Calculations on ordered RaSr0.5Ca0.5Br4 [C2/m] with SG4 (remark: doubtful: it includes the strain energy of another functional's geometry) yield a ΔE_mix vs. R-3m RaSrBr4 and R-3m RaCaBr4 of 1.232 meV/atom.